crystal & space group & system & functional & remark & result \\
\hline
(010)-oriented ordered GeS$_{0.5}$Te$_{0.5}$ surface & Cm, no. 8 & 4.0 Å film & r2SCAN & doubtful: it includes the strain energy of another functional's geometry & surface energy 0.2 J/m² \\
CuAu-I-type GaAs$_{0.5}$Sb$_{0.5}$ & - & neutral gallium-site vacancy, 32-atom cell & PBEsol & - & mean outward shift of the defect site's first shell of neighbours -0.342 Å; largest shift of a host atom 0.489 Å \\